Calculated properties

formula	space group	system	functional	remark	result
baddeleyite-type HfO₂	-	pair made of a Mg atom occupying a Hf lattice site and a Sn atom occupying a Hf lattice site, charge 0, atom: O with 1 O at 1.49 Å, 1 Mg at 2.06 Å and 1 Hf at 2.20 Å, 2.1 Å from the defect	PBEsol ΔSCF on r2SCAN geometries	such values missed their lab check; less sure, as charge may have moved towards the hole	O 1s core-level shift relative to the same site in the perfect crystal 1.95 eV; O 1s BE shift referenced to the mean over O sites in the pristine host 1.71 eV
substitutional Al at a Si dangling-bond site back-bonded to three N atoms near the SiO₂/Si₃N₄ interface	-	2.0 Å into the a-Si₃N₄ from interface 1	hybrid DFT (HSE06)	one site in one model	net spin magnetic moment in charge state -2 0.00 μ_B; nearest-neighbor distance of the Al atom, to N, charge state -2 1.755 angstrom; IAO partial charge on Al (charge state -2) 1.25 e
clean AlAs(110)	-	band of the Al-As stretch of AsH bonded to Al and C (mixed with the motion of the slab's own bonds; one mode per cell) at the reacting site after the step AsH2C(CH3)3(g) → AsHC(CH3)3* + H* (at two bonded surface atoms (bare Al and bare As)), 1.4 nm² cell	DFT-PBEsol	the product may have lower forms	mean bond length ⟨r⟩ of the stretching bonds 2.470 angstrom
gas-phase dissociation Ta(SiMe3)F4 → TaF4 + SiMe3	-	-	PBE0-D3(BJ)//ωB97X-D3(BJ)	not checked against measurements	bond dissociation energy (BDE) at 0 K 2.47 eV
amorphous mixed oxide of indium, gallium and zinc in the atomic proportions 2:1:1	-	O atom (bonded to 1 In, 1 Ga and 1 Zn; 4.00 Å from the defect) at interstitial H (charge -1; as a hydroxyl; nearest metals Ga at 2.4 Å, In at 2.5 Å, In at 2.6 Å, Zn at 2.7 Å and In at 3.0 Å)	DFT (r2SCAN)	not checked against measurements; a learned potential made the glass; it may ionize in a larger cell; metals trap two of the electrons, and in HSE06 such forms are almost never as stable as charge +1; without the cell's charged background, about 0.2 eV higher per unit of positive charge; with the core hole its sign may differ	initial-state O 1s core-level binding energy shift relative to the O average in the defect-free film -0.18 eV; initial-state O 1s core-level binding energy shift relative to the same atom in the defect-free structure -0.04 eV
amorphous InGaZnO₄ surface bearing 6.9 OH groups per nm²	-	HfCl4 adsorbed on a full inhibitor layer of (dimethylamino)trimethylsilane (bound by SiMe3(NMe2) + H* → SiC3H9* + C2H7N; 3.4 per nm²), 1.16 nm² of surface per supercell	transition-state theory on ωB97M-V//r2SCAN+rVV10	not checked against measurements; one patch of a glass that a learned potential made; the slab has a lower form; with estimated vibrations	log10 of the first-order rate constant for molecular desorption in s⁻¹ at 150 °C 12.7
amorphous SiO₂ slab bearing 4.1 OH per square nanometer of surface	-	band of the O-H stretch of weakly hydrogen-bonded OH bonded to Si (2 modes per cell) at the reacting site before the step O-H* + O-HfCl3* → (O)2HfCl2* + HCl (earlier: HfCl4 binds at O-H and loses Cl as HCl), computational cell 1.5 nm² in area	r2SCAN+rVV10	not checked against measurements; one small patch, and a learned potential made the glass	infrared intensity I_⊥ (per cell, field perpendicular to the surface plane) 230 km/mol
amorphous mixed oxide of indium, gallium and zinc in the atomic proportions 1:3:6	-	hydroxyl's O at interstitial H (charge +1)	LAK with a full core hole on r2SCAN geometries	such values missed their lab check; a learned potential made the glass; some sites aren't minima in HSE06; some sites include a lasting rearrangement of the glass	chemical shift of the O K-edge NEXAFS onset from the same atom's defect-free value, mean across the 3 sites with 1 Ga and 1 Zn in the first coordination shell 1.62 eV; chemical shift of the O K-edge NEXAFS onset from the same atom's defect-free value, mean across the 3 sites with 1 In and 2 Zn in the first coordination shell 1.72 eV; shift of the onset of the O K-edge absorption (relative to the same atom without the defect, mean over the 3 sites where it's bonded to 3 Zn) 1.90 eV; average shift in the center of gravity of the O K-edge absorption spectrum relative to the same atom without the defect (15 sites) 0.92 eV; shift of the intensity-weighted mean energy of the oxygen K-edge absorption from the same atom's defect-free value, minimum over 15 sites 0.57 eV; maximum signed shift among 15 sites of the O K-edge NEXAFS centroid from that of the same atom in the defect-free cell 1.20 eV
freestanding (1̄01)-oriented monoclinic Hf₀.₅Zr₀.₅O₂ (P21/c) thin film with a thickness of 8 cation layers	-	5 H₂O adsorbed on each side of the slab per 35 Å² cell, alternating Hf and Zr cation planes	LDA on r2SCAN+rVV10 geometries	the same calculation in r2SCAN+rVV10 missed its lab check	surface energy (mean of both faces, relative to the crystal and free H2O at 0 K) -1.55 J m⁻²; reaction energy per H₂O taken up by the bare film (negative if exothermic) -1.369 eV
F/a-Al₂O₃ at 7.2 F atoms nm⁻²	-	surface O atom (bonded to Al, and to Si of the adsorbate; level with the adsorbate-free surface's top heavy atom) beside intact adsorbed SiF4, at a coverage of 0.90/nm²	r2SCAN ΔSCF on r2SCAN+rVV10 geometries	its lab check passed, but had no case like this; one small patch, and a learned potential made the glass; the surface is metastable, as it has a lower form; at best metastable, as a reacted form is lower; a bond of the surface opens	E_B(O 1s) (adsorbate-free surface E_vac = 0, calibrated to one experimental line) 538.49 eV; O 1s relative binding energy (substrate line set to zero) 0.77 eV; O 1s core-level shift excluding final-state screening, relative to the same line of the substrate -0.12 eV; O 1s XPS shift due to final-state effects, measured from the substrate's own peak 0.89 eV
Co(0001) (clean surface)	-	ordered monolayer of the sulfonic acid C8H18O3S (R-SO3H → RSO3* + ½ H2, R = octyl), grafting density 4.76 molecules/nm², 1 per simulation cell	optB88-vdW on rev-vdW-DF2 geometries	not checked against measurements	per-molecule reaction energy ΔE_r (from the uncoated surface and gaseous reactant, ΔE_r < 0 favorable) -2.32 eV
antipolar orthorhombic (Pbca) Hf0.5Zr0.5O2 with Gd on 6.25% of the cation sites and compensating vacancies on 1.56% of the O sites	-	clamped to the polar phase's (001) plane at -2% biaxial strain, in its own lowest orientation, one quasi-random Hf15Zr15Gd2O63 cell	DFT (r2SCAN)	not checked against measurements	total energy relative to the ferroelectric orthorhombic (Pca2_1) film -37.6 meV per formula unit
a-Si₃N₄ with 4.3 NH₂/nm² and 4.3 NH/nm²	-	reaction N-H* + Ru(cymene)(chd) → N-Ru(cymene)(chd·H)* (Ru(cymene)(chd) = (1,3-cyclohexadiene)(p-cymene)ruthenium) at a full inhibitor layer of acetylacetone (enol) (bound by Hacac + NH2* → C5H7O2* + NH3; 3.4 per nm²), less one molecule per cell,, 10 Pa gas pressure, 1.16 nm² cell	transition-state theory on rev-vdW-DF2//r2SCAN+rVV10	not checked against measurements; a higher saddle may lie on the way; a spectator ligand has slipped on or left its metal; crowded by its periodic images; from a constrained structure, not a true saddle; its edge-sharing tetrahedra may be unusually reactive; one patch of a glass that a learned potential made; the slab has a lower form; with estimated vibrations	base-10 logarithm of the unimolecular rate constant from the adsorbed state in s⁻¹ at 250 °C -31.6
Si	Fd3̄m	ordered alloy with C substituting for 1 of 32 Si atoms, neutral Si₃₁C supercell, space group I4̄3m, uniaxial tension along [111], all other stress components relaxed	RPBE	-	Cauchy stress at 11.2% tensile strain 15.9 GPa; Cauchy stress at 11.9% tensile strain 16.4 GPa; Cauchy stress at 12.2% tensile strain 16.4 GPa
S + Ni system (two neutral atoms in free space)	-	lowest electronic state found, relative to the separated-atom limit	scalar-relativistic MP2	not checked against measurements	interaction potential at an internuclear distance of 0.2 Å 8533.3 eV; interaction potential at an internuclear distance of 0.25 Å 5341.7 eV; interaction potential at an internuclear distance of 0.3 Å 3489.8 eV; interaction potential at an internuclear distance of 0.35 Å 2346.8 eV; interaction potential at an internuclear distance of 0.4 Å 1623.4 eV; interaction potential at an internuclear distance of 0.45 Å 1161.3 eV
Cu	Fm-3m	Te on Cu's site at the extrinsic stacking fault on (111)	PBEsol on r2SCAN geometries	not checked against measurements	segregation energy at the site closest to the fault plane (negative = bound) -0.178 eV
adsorbate-free W (110) facet	-	O atom (in C6H5CoO; bonded to C, and to 2 W of the surface) of reacted CoCp(CO)2 (split into C6H5CoO (on W) and CO (on W)), at a coverage of 0.88/nm²	PBEsol ΔSCF on r2SCAN+rVV10 geometries	its lab check passed, but had no case like this; other products may be lower	binding energy of the O 1s photoemission line (zero at the Fermi level, calibrated using one measured line) 531.44 eV
bare RuAl (110) substrate	-	Cl atom (bonded to B, and to Ru of the surface; one of 2 alike) of intact adsorbed BCl3, at a coverage of 1.00/nm²	PBEsol ΔSCF on r2SCAN+rVV10 geometries	its lab check passed, but had no case like this; at best metastable, as a reacted form is lower	binding energy of the Cl 2p3/2 photoemission line (zero at the Fermi level, calibrated using one measured line) 200.66 eV
single V adatom on a free-standing pristine 1T-PtS₂ monolayer	-	at the transition state for crossing the sheet	r2SCAN+rVV10	-	deformation energy of the sheet 5.97 eV
the gas-phase ion-pair formation e⁻ + OsO3F2 → OsO3F⁺ + F⁻ + e⁻	-	-	ωB97M-V//ωB97X-D3(BJ)	not checked against measurements	reaction threshold energy from thermochemistry at 0 K 9.26 eV
FeSi-type ZrSb	-	r2SCAN-relaxed structure	DFT-PBEsol	-	v_F (Fermi-surface average) 5.26 ×10⁵ m/s
Ti vacancy on the Si/Ti-terminated (0001) surface of Mn₅Si₃-type Ti₅Si₃	-	most stable termination, unreconstructed	DFT-PBEsol	not checked against measurements; its lowest form is Si vacancy plus Si on Ti's site; uses lower magnetic states in which it wasn't relaxed	effective formation energy (stoichiometric bulk reference, 300 °C) 1.54 eV
Si0.5Ge0.5(100)-(2×1), with one H on each dimer atom	-	etch step Cl2(g) → Cl (on a further Si) + Cl (on a further Si), with the surface's Ge-Si and Ge-Si parted (the first reaction of Cl2 near the Ge-Ge back bond of (*Ge)2(*SiH)GeH), 1.22 nm² cell	rev-vdW-DF2//r2SCAN+rVV10	r2SCAN+rVV10 missed its lab check on barriers; a lower path may exist; another bond may react more easily; one random arrangement of the alloy; the path was followed in a higher electronic state	ΔE‡ relative to the adsorbed state 0.10 eV; transition state energy with respect to the separated reactants -0.23 eV; reverse activation barrier relative to an intermediate 1.62 eV
hafnon (HfSiO₄)	-	pair made of a Si-on-Hf antisite and a H interstitial, charge -1, C1 symmetry, local vibrational mode: the 2nd highest of 4, a bend or wag of H across its bond to Si, in a phonon gap	PBEsol at r2SCAN's lattice	its lab check passed, but had no case like this	harmonic frequency ω 772 cm^-1
reaction MoH((CH3)3CN)2Cl* → Mo((CH3)3CN)2Cl* + H* on Mo(110)	-	-	harmonic transition-state theory on rev-vdW-DF2	this method missed its lab check on barriers	log10 of the reverse rate constant in s⁻¹ at 300 °C, per site at unit coverages 11.3
gaseous [(AlF3)2]⁺	-	doublet, cation of: aluminium trifluoride dimer	ωB97X-D3(BJ)	-	r(Al-Al) 2.618 angstrom; minimum Al-F distance 1.603 angstrom
reaction Ru(C6H6)(chd)* → Ru(cyclo[CCHCHCHCHCH])(chd)* + H* on Ru(0001) precovered with 7.5 O per nm²	-	1.59 nm² cell, chd: 1,3-cyclohexadiene	harmonic transition-state theory on optB88-vdW//rev-vdW-DF2	the same calculation in rev-vdW-DF2 missed its lab check on clean surfaces' barriers; the barrier may be too high, as the path starts above the reactants' lowest state; may be too fast, as any rise to the separated fragments isn't counted	base-10 logarithm of the forward reaction rate constant in s⁻¹ at 200 °C 5.3; base-10 logarithm of the forward reaction rate constant in s⁻¹ at 300 °C 6.7; base-10 logarithm of the forward reaction rate constant in s⁻¹ at 400 °C 7.7
gaseous InO2⁺	-	singlet, cation of: indium dioxide	ωB97M-V//ωB97X-D3(BJ)	a ground state's spin is unsure; spin-contaminated	ΔE_elec(triplet − singlet) 0.01 eV
the gas-phase dissociative electron attachment e⁻ + Ge(NHMe)(NEtMe) → Ge(NHMe)⁻ + NEtMe	-	-	r2SCAN-D4//ωB97X-D3(BJ)	not checked against measurements; a ground state's spin is unsure	reaction threshold energy from thermochemistry at 0 K 2.46 eV
chlorine interstitial (Cl_i) in a-In-Ga-Zn-O with In:Ga:Zn = 3:1:1	-	where at net charge -1 it sits as a chloride ion forming 2.67 Å, 2.85 Å and 2.90 Å Cl–In bonds, electron chemical potential at the CBM, referred to (1/2)Cl₂	DFT (r2SCAN)	a learned potential made the glass; not checked against measurements; one site in one model	E_form, charge state -1 -0.54 eV
amorphous mixed oxide of indium, gallium and zinc in the atomic proportions 1:3:2	-	O atom (bonded to 1 In and 2 Ga; 3.36 Å from the defect) at an O vacancy holding one H (charge +1; as H on metal; the missing O was bonded to 2 Ga and 1 Zn; nearest metals Ga at 1.9 Å, Zn at 1.9 Å, Ga at 2.4 Å, Ga at 3.7 Å and Zn at 3.9 Å)	LAK on r2SCAN geometries	such values missed their lab check; a learned potential made the glass	¹⁷O C_Q -4.19 MHz
Si(OSiH₃)₂(CH₃)–OSiH₃ + H₂PO₄⁻(aq) (Si–O cleavage, low-k SiCOH cluster model)	-	explicit solvation by 3 further H2O, 1 mol dm⁻³ etchant, by an associative mechanism	ωB97M-V/SMD//B3LYP-D4	this method missed its lab check	E_elec(RC) rel. to isolated reactants -38.0 kJ mol⁻¹; TS1 electronic energy relative to the free reactants (Si-O bond forms) -8.4 kJ mol⁻¹; electronic energy change on forming the intermediate adduct from the isolated reactants -15.8 kJ mol⁻¹; electronic energy of TS2 (Si-O bond cleavage and H transfer) relative to the separated reactants 10.2 kJ mol⁻¹; electronic energy of the exit-channel complex relative to the separated-reactant asymptote -41.7 kJ mol⁻¹